Relaxed structures from a DFT study of Ir(acac)(CO)2 adsorbed on Ir(211) precovered with 2.2 Si per nm²

They can include metastable forms and reference structures, such as a clean host or a free molecule. Learned potentials proposed many of the starting structures, and made any amorphous part.

A slab (C7H7Ir121O4Si4), relaxed in rev-vdW-DF2 with the first 60 atoms held:
143
Lattice="13.643 0 0 -2.7286 13.3674 0 0 0 25" pbc="T T F"
Ir 6.822 0 6
Ir -0.273 1.337 6
Ir 6.276 2.674 6
Ir -0.819 4.01 6
Ir 5.73 5.347 6
Ir -1.364 6.684 6
Ir 5.184 8.02 6
Ir -1.91 9.357 6
Ir 4.639 10.694 6
Ir -2.456 12.031 6
Ir 2.183 0.446 6.788
Ir 8.732 1.782 6.788
Ir 1.637 3.119 6.788
Ir 8.186 4.456 6.788
Ir 1.091 5.792 6.788
Ir 7.64 7.129 6.788
Ir 0.546 8.466 6.788
Ir 7.094 9.803 6.788
Ir 0 11.139 6.788
Ir 6.549 12.476 6.788
Ir 11.187 0.891 7.575
Ir 4.093 2.228 7.575
Ir 10.642 3.565 7.575
Ir 3.547 4.901 7.575
Ir 10.096 6.238 7.575
Ir 3.002 7.575 7.575
Ir 9.55 8.912 7.575
Ir 2.456 10.248 7.575
Ir 9.004 11.585 7.575
Ir 1.91 12.922 7.575
Ir 0 0 8.363
Ir 6.549 1.337 8.363
Ir -0.546 2.674 8.363
Ir 6.003 4.01 8.363
Ir -1.091 5.347 8.363
Ir 5.457 6.684 8.363
Ir -1.637 8.02 8.363
Ir 4.912 9.357 8.363
Ir -2.183 10.694 8.363
Ir 4.366 12.031 8.363
Ir 9.004 0.446 9.151
Ir 1.91 1.782 9.151
Ir 8.459 3.119 9.151
Ir 1.364 4.456 9.151
Ir 7.913 5.792 9.151
Ir 0.819 7.129 9.151
Ir 7.367 8.466 9.151
Ir 0.273 9.803 9.151
Ir 6.822 11.139 9.151
Ir -0.273 12.476 9.151
Ir 4.366 0.891 9.938
Ir 10.914 2.228 9.938
Ir 3.82 3.565 9.938
Ir 10.369 4.901 9.938
Ir 3.274 6.238 9.938
Ir 9.823 7.575 9.938
Ir 2.729 8.912 9.938
Ir 9.277 10.248 9.938
Ir 2.183 11.585 9.938
Ir 8.732 12.922 9.938
Ir 13.342 1.335 10.649
Ir 6.245 2.683 10.688
Ir 12.798 4.009 10.7
Ir 5.71 5.339 10.705
Ir 12.249 6.693 10.688
Ir 5.161 8.012 10.716
Ir 11.714 9.34 10.688
Ir 4.614 10.676 10.688
Ir 11.161 12.027 10.704
Ir 4.077 13.365 10.702
Ir 2.144 0.434 11.48
Ir 8.697 1.767 11.48
Ir 1.593 3.121 11.479
Ir 8.152 4.453 11.463
Ir 1.06 5.78 11.486
Ir 7.606 7.137 11.492
Ir 0.515 8.466 11.469
Ir 7.062 9.784 11.505
Ir -0.033 11.142 11.482
Ir 6.511 12.47 11.482
Ir 11.169 0.878 12.266
Ir 4.103 2.222 12.271
Ir 10.632 3.573 12.252
Ir 3.548 4.9 12.257
Ir 10.102 6.258 12.296
Ir 3.001 7.572 12.253
Ir 9.55 8.914 12.256
Ir 2.467 10.258 12.273
Ir 9.005 11.558 12.296
Ir 1.893 12.921 12.255
Ir -0.001 0.045 13.059
Ir 6.543 1.377 13.098
Ir 13.092 2.634 13.061
Ir 6.001 4.003 13.133
Ir -1.093 5.394 13.086
Ir -1.637 8.029 13.11
Ir 11.462 10.669 13.088
Ir 4.382 11.998 13.103
Ir 5.492 6.649 13.175
Ir 4.948 9.392 13.174
Ir 1.918 1.797 13.798
Ir 8.476 3.126 13.808
Ir 7.903 5.736 13.785
Ir 0.803 7.158 13.799
Ir 0.238 9.789 13.79
Ir 6.846 11.178 13.817
Ir 8.936 0.441 13.911
Ir 1.261 4.406 13.937
Ir 7.399 8.47 13.856
Ir -0.303 12.462 13.929
Ir 4.304 0.895 14.544
Ir 10.871 2.207 14.53
Ir 3.715 3.552 14.509
Ir 10.334 4.865 14.535
Ir 3.131 6.178 14.51
Ir 2.619 8.916 14.54
Ir 2.132 11.556 14.549
Ir 8.698 12.968 14.546
Ir 9.823 7.504 14.599
Ir 9.296 10.309 14.708
Si 12.603 3.947 15.048
Si 11.066 12.102 15.032
Si 4.711 7.888 15.071
Si 3.835 13.318 15.058
C 10.12 7.512 16.505
Ir 8.274 8.565 16.458
H 5.022 5.013 16.637
C 9.237 10.328 16.682
O 7.383 6.822 17.133
C 5.181 7.791 17.086
H 3.741 10.185 17.083
C 6.134 6.691 17.27
H 4.179 7.522 17.442
O 6.712 9.617 17.357
C 5.604 5.33 17.536
O 10.731 7.263 17.484
C 5.546 9.159 17.47
H 6.422 4.619 17.698
O 9.505 10.913 17.677
C 4.465 10.077 17.92
H 4.875 11.06 18.175
H 4.899 5.326 18.379
H 3.907 9.652 18.767

A slab (C7H7Ir121O4Si4), relaxed in rev-vdW-DF2 with the first 60 atoms held:
143
Lattice="13.643 0 0 -2.7286 13.3674 0 0 0 25" pbc="T T F"
Ir 6.822 0 6
Ir -0.273 1.337 6
Ir 6.276 2.674 6
Ir -0.819 4.01 6
Ir 5.73 5.347 6
Ir -1.364 6.684 6
Ir 5.184 8.02 6
Ir -1.91 9.357 6
Ir 4.639 10.694 6
Ir -2.456 12.031 6
Ir 2.183 0.446 6.788
Ir 8.732 1.782 6.788
Ir 1.637 3.119 6.788
Ir 8.186 4.456 6.788
Ir 1.091 5.792 6.788
Ir 7.64 7.129 6.788
Ir 0.546 8.466 6.788
Ir 7.094 9.803 6.788
Ir 0 11.139 6.788
Ir 6.549 12.476 6.788
Ir 11.187 0.891 7.575
Ir 4.093 2.228 7.575
Ir 10.642 3.565 7.575
Ir 3.547 4.901 7.575
Ir 10.096 6.238 7.575
Ir 3.002 7.575 7.575
Ir 9.55 8.912 7.575
Ir 2.456 10.248 7.575
Ir 9.004 11.585 7.575
Ir 1.91 12.922 7.575
Ir 0 0 8.363
Ir 6.549 1.337 8.363
Ir -0.546 2.674 8.363
Ir 6.003 4.01 8.363
Ir -1.091 5.347 8.363
Ir 5.457 6.684 8.363
Ir -1.637 8.02 8.363
Ir 4.912 9.357 8.363
Ir -2.183 10.694 8.363
Ir 4.366 12.031 8.363
Ir 9.004 0.446 9.151
Ir 1.91 1.782 9.151
Ir 8.459 3.119 9.151
Ir 1.364 4.456 9.151
Ir 7.913 5.792 9.151
Ir 0.819 7.129 9.151
Ir 7.367 8.466 9.151
Ir 0.273 9.803 9.151
Ir 6.822 11.139 9.151
Ir -0.273 12.476 9.151
Ir 4.366 0.891 9.938
Ir 10.914 2.228 9.938
Ir 3.82 3.565 9.938
Ir 10.369 4.901 9.938
Ir 3.274 6.238 9.938
Ir 9.823 7.575 9.938
Ir 2.729 8.912 9.938
Ir 9.277 10.248 9.938
Ir 2.183 11.585 9.938
Ir 8.732 12.922 9.938
Ir 6.801 0.003 10.697
Ir 13.353 1.341 10.656
Ir 6.253 2.687 10.688
Ir 12.804 4.011 10.708
Ir 5.704 5.329 10.692
Ir 12.256 6.68 10.717
Ir 5.163 8.012 10.701
Ir 11.714 9.348 10.713
Ir 4.609 10.691 10.653
Ir 11.168 12.018 10.695
Ir 2.153 0.453 11.513
Ir 8.694 1.767 11.487
Ir 1.609 3.11 11.495
Ir 8.151 4.449 11.475
Ir 1.069 5.778 11.482
Ir 7.609 7.128 11.484
Ir 0.521 8.453 11.463
Ir 7.058 9.788 11.482
Ir -0.032 11.134 11.476
Ir 6.501 12.473 11.485
Ir 11.163 0.885 12.25
Ir 1.891 12.932 12.249
Ir 4.093 2.241 12.293
Ir 10.635 3.562 12.252
Ir 3.539 4.886 12.328
Ir 10.113 6.235 12.279
Ir 3.009 7.543 12.282
Ir 9.542 8.914 12.276
Ir 2.462 10.242 12.262
Ir 8.999 11.575 12.25
Ir 13.612 0.002 13.014
Ir 13.07 2.652 13.048
Ir 6.531 1.39 13.098
Ir 6.007 4.022 13.127
Ir 5.487 6.651 13.09
Ir -1.627 8.01 13.148
Ir 4.921 9.397 13.061
Ir -2.169 10.651 13.136
Ir 4.371 11.991 13.07
Ir -1.062 5.365 13.177
Ir 8.46 3.142 13.809
Ir 1.345 4.436 13.846
Ir 7.93 5.78 13.802
Ir 0.834 7.147 13.8
Ir 0.261 9.77 13.786
Ir 6.862 11.144 13.815
Ir 8.902 0.414 13.928
Ir 7.338 8.465 13.925
Ir -0.301 12.419 13.889
Ir 1.809 1.703 13.99
Ir 4.313 0.84 14.532
Ir 10.813 2.185 14.512
Ir 9.754 7.551 14.522
Ir 2.703 8.935 14.537
Ir 2.135 11.543 14.53
Ir 8.656 12.926 14.513
Ir 3.758 3.508 14.584
Ir 10.325 4.889 14.558
Ir 3.274 6.253 14.621
Ir 9.256 10.251 14.562
Si 5.021 8.06 15.025
Si 3.846 13.299 15.046
Si 10.97 12.271 15.104
Si 12.503 3.789 15.152
C 0.926 1.45 15.726
O 0.469 0.389 16.27
Ir 0.849 3.318 16.363
O 3.187 3.346 16.612
C 3.929 4.462 16.652
H 5.992 5.095 16.755
C 3.326 5.803 16.762
H 5.749 3.327 16.871
O 0.948 5.381 17.05
C 1.956 6.131 17.133
C 5.341 4.305 17.158
H 4.032 6.509 17.212
H 2.455 8.231 17.395
H 0.704 7.836 17.492
C 1.716 7.491 17.736
C 0.057 2.861 17.983
H 5.339 4.382 18.26
H 1.797 7.4 18.833
O -0.504 2.581 18.953

A slab (C7H7Ir121O4Si4), relaxed in rev-vdW-DF2 with the first 60 atoms held:
143
Lattice="13.643 0 0 -2.7286 13.3674 0 0 0 25" pbc="T T F"
Ir 6.822 0 6
Ir -0.273 1.337 6
Ir 6.276 2.674 6
Ir -0.819 4.01 6
Ir 5.73 5.347 6
Ir -1.364 6.684 6
Ir 5.184 8.02 6
Ir -1.91 9.357 6
Ir 4.639 10.694 6
Ir -2.456 12.031 6
Ir 2.183 0.446 6.788
Ir 8.732 1.782 6.788
Ir 1.637 3.119 6.788
Ir 8.186 4.456 6.788
Ir 1.091 5.792 6.788
Ir 7.64 7.129 6.788
Ir 0.546 8.466 6.788
Ir 7.094 9.803 6.788
Ir 0 11.139 6.788
Ir 6.549 12.476 6.788
Ir 11.187 0.891 7.575
Ir 4.093 2.228 7.575
Ir 10.642 3.565 7.575
Ir 3.547 4.901 7.575
Ir 10.096 6.238 7.575
Ir 3.002 7.575 7.575
Ir 9.55 8.912 7.575
Ir 2.456 10.248 7.575
Ir 9.004 11.585 7.575
Ir 1.91 12.922 7.575
Ir 0 0 8.363
Ir 6.549 1.337 8.363
Ir -0.546 2.674 8.363
Ir 6.003 4.01 8.363
Ir -1.091 5.347 8.363
Ir 5.457 6.684 8.363
Ir -1.637 8.02 8.363
Ir 4.912 9.357 8.363
Ir -2.183 10.694 8.363
Ir 4.366 12.031 8.363
Ir 9.004 0.446 9.151
Ir 1.91 1.782 9.151
Ir 8.459 3.119 9.151
Ir 1.364 4.456 9.151
Ir 7.913 5.792 9.151
Ir 0.819 7.129 9.151
Ir 7.367 8.466 9.151
Ir 0.273 9.803 9.151
Ir 6.822 11.139 9.151
Ir -0.273 12.476 9.151
Ir 4.366 0.891 9.938
Ir 10.914 2.228 9.938
Ir 3.82 3.565 9.938
Ir 10.369 4.901 9.938
Ir 3.274 6.238 9.938
Ir 9.823 7.575 9.938
Ir 2.729 8.912 9.938
Ir 9.277 10.248 9.938
Ir 2.183 11.585 9.938
Ir 8.732 12.922 9.938
Ir 13.343 1.332 10.657
Ir 6.249 2.686 10.685
Ir 12.795 4.009 10.71
Ir 5.71 5.333 10.69
Ir 12.248 6.693 10.695
Ir 5.162 8.013 10.708
Ir 11.717 9.343 10.685
Ir 4.615 10.678 10.682
Ir 11.166 12.027 10.702
Ir 4.074 13.363 10.7
Ir 2.146 0.432 11.482
Ir 8.701 1.775 11.472
Ir 1.591 3.12 11.481
Ir 8.151 4.47 11.491
Ir 1.057 5.78 11.489
Ir 7.607 7.129 11.499
Ir 0.513 8.461 11.471
Ir 7.061 9.792 11.48
Ir -0.033 11.136 11.482
Ir 6.506 12.476 11.479
Ir 9.005 11.582 12.247
Ir 11.169 0.901 12.265
Ir 4.103 2.223 12.27
Ir 10.632 3.6 12.294
Ir 3.535 4.896 12.263
Ir 10.097 6.268 12.317
Ir 2.998 7.57 12.256
Ir 9.553 8.916 12.27
Ir 2.471 10.249 12.282
Ir 1.886 12.916 12.257
Ir 0.013 0.039 13.086
Ir 6.543 1.375 13.093
Ir 13.097 2.634 13.074
Ir 5.994 4 13.108
Ir -1.097 5.394 13.113
Ir 5.451 6.648 13.096
Ir -1.619 8.021 13.108
Ir 4.935 9.376 13.137
Ir -2.156 10.663 13.096
Ir 4.379 11.992 13.095
Ir 1.925 1.794 13.798
Ir 8.468 3.089 13.778
Ir 7.894 5.785 13.791
Ir 0.836 7.16 13.817
Ir 0.274 9.781 13.798
Ir 6.853 11.167 13.8
Ir 8.926 0.425 13.907
Ir 1.29 4.427 13.937
Ir 7.352 8.473 13.899
Ir -0.296 12.459 13.918
Ir 4.315 0.894 14.545
Ir 10.873 2.189 14.547
Ir 3.733 3.545 14.515
Ir 3.188 6.19 14.533
Ir 9.244 10.295 14.521
Ir 8.685 12.947 14.531
Ir 9.832 7.641 14.573
Ir 2.695 8.905 14.559
Ir 2.147 11.558 14.551
Ir 10.251 4.875 14.695
Si 12.606 3.925 15.033
Si 4.879 7.85 15.12
Si 10.96 12.011 15.058
Si 3.85 13.312 15.058
O 7.597 5.768 15.885
H 7.539 3.225 16.397
C 8.682 5.052 16.39
Ir 6.901 7.763 16.454
C 10.28 7.061 16.621
O 9.275 7.967 16.573
C 9.945 5.636 16.739
H -1.224 6.903 16.838
H 11.788 8.573 16.865
C 6.497 9.504 16.894
C 8.227 3.782 17.053
C 11.592 7.541 17.181
O 6.245 10.573 17.246
H 9.072 3.134 17.32
H 10.563 5.052 17.428
H 7.669 4.048 17.97
C 6.314 7.041 18.123
H 11.555 7.508 18.284
O 5.833 6.649 19.093

A slab (C7H7Ir121O4Si4), relaxed in rev-vdW-DF2 with the first 60 atoms held:
143
Lattice="13.643 0 0 -2.7286 13.3674 0 0 0 25" pbc="T T F"
Ir 6.822 0 6
Ir -0.273 1.337 6
Ir 6.276 2.674 6
Ir -0.819 4.01 6
Ir 5.73 5.347 6
Ir -1.364 6.684 6
Ir 5.184 8.02 6
Ir -1.91 9.357 6
Ir 4.639 10.694 6
Ir -2.456 12.031 6
Ir 2.183 0.446 6.788
Ir 8.732 1.782 6.788
Ir 1.637 3.119 6.788
Ir 8.186 4.456 6.788
Ir 1.091 5.792 6.788
Ir 7.64 7.129 6.788
Ir 0.546 8.466 6.788
Ir 7.094 9.803 6.788
Ir 0 11.139 6.788
Ir 6.549 12.476 6.788
Ir 11.187 0.891 7.575
Ir 4.093 2.228 7.575
Ir 10.642 3.565 7.575
Ir 3.547 4.901 7.575
Ir 10.096 6.238 7.575
Ir 3.002 7.575 7.575
Ir 9.55 8.912 7.575
Ir 2.456 10.248 7.575
Ir 9.004 11.585 7.575
Ir 1.91 12.922 7.575
Ir 0 0 8.363
Ir 6.549 1.337 8.363
Ir -0.546 2.674 8.363
Ir 6.003 4.01 8.363
Ir -1.091 5.347 8.363
Ir 5.457 6.684 8.363
Ir -1.637 8.02 8.363
Ir 4.912 9.357 8.363
Ir -2.183 10.694 8.363
Ir 4.366 12.031 8.363
Ir 9.004 0.446 9.151
Ir 1.91 1.782 9.151
Ir 8.459 3.119 9.151
Ir 1.364 4.456 9.151
Ir 7.913 5.792 9.151
Ir 0.819 7.129 9.151
Ir 7.367 8.466 9.151
Ir 0.273 9.803 9.151
Ir 6.822 11.139 9.151
Ir -0.273 12.476 9.151
Ir 4.366 0.891 9.938
Ir 10.914 2.228 9.938
Ir 3.82 3.565 9.938
Ir 10.369 4.901 9.938
Ir 3.274 6.238 9.938
Ir 9.823 7.575 9.938
Ir 2.729 8.912 9.938
Ir 9.277 10.248 9.938
Ir 2.183 11.585 9.938
Ir 8.732 12.922 9.938
Ir 13.342 1.329 10.671
Ir 6.246 2.681 10.687
Ir 12.803 4.003 10.708
Ir 5.723 5.334 10.676
Ir 12.251 6.689 10.694
Ir 5.163 8.014 10.704
Ir 11.708 9.338 10.695
Ir 4.611 10.69 10.666
Ir 11.158 12.024 10.711
Ir 4.073 13.366 10.703
Ir 2.142 0.434 11.488
Ir 8.704 1.767 11.479
Ir 1.603 3.121 11.477
Ir 8.156 4.449 11.464
Ir 1.061 5.776 11.482
Ir 7.606 7.134 11.472
Ir 0.51 8.456 11.475
Ir 7.064 9.792 11.486
Ir -0.04 11.136 11.481
Ir 6.513 12.478 11.49
Ir 10.638 3.572 12.244
Ir 2.996 7.57 12.25
Ir 11.159 0.928 12.334
Ir 4.102 2.221 12.269
Ir 3.564 4.906 12.252
Ir 10.118 6.262 12.281
Ir 9.539 8.892 12.308
Ir 2.465 10.252 12.272
Ir 9.002 11.587 12.272
Ir 1.879 12.913 12.256
Ir 0.009 0.037 13.097
Ir 6.539 1.374 13.105
Ir 13.099 2.632 13.09
Ir 6.007 4.013 13.128
Ir -1.099 5.386 13.126
Ir 5.463 6.641 13.098
Ir -1.628 8.019 13.121
Ir 4.927 9.394 13.091
Ir -2.163 10.651 13.109
Ir 4.38 11.997 13.094
Ir 1.933 1.789 13.807
Ir 8.431 3.121 13.78
Ir 7.893 5.782 13.782
Ir 0.841 7.154 13.817
Ir 0.266 9.782 13.795
Ir 6.854 11.144 13.817
Ir 8.936 0.432 13.889
Ir 1.364 4.449 13.92
Ir 7.31 8.443 13.901
Ir -0.303 12.456 13.919
Ir 4.311 0.887 14.542
Ir 3.761 3.546 14.511
Ir 10.224 4.866 14.479
Ir 3.232 6.218 14.533
Ir 2.695 8.918 14.541
Ir 9.226 10.23 14.545
Ir 2.142 11.557 14.544
Ir 9.756 7.522 14.596
Ir 8.689 12.893 14.558
Ir 10.842 2.206 14.714
Si -0.677 3.97 15.032
Si 4.946 7.979 15.06
Si 10.945 11.985 15.065
Si 3.847 13.309 15.062
C 10.324 2.269 16.586
Ir 11.423 4.154 16.7
H -0.499 8.424 16.697
C 9.957 7.277 16.803
H 11.608 9.355 16.797
C 11.4 7.213 16.988
O 12.084 6.151 17.076
H 7.339 7.417 17.133
H 9.549 8.258 17.081
C -1.481 8.491 17.187
C 9.107 6.183 17.299
H 7.035 5.665 17.434
O 9.707 1.803 17.475
O 9.484 5.002 17.5
C 7.688 6.519 17.66
C 12.406 3.449 18.167
H -1.312 8.63 18.268
H 7.639 6.704 18.746
O -0.579 2.97 18.984
